Ga3OCl5 in P2_1/c was studied in r2SCAN+rVV10, where its formation energy equals -1.39 eV per atom.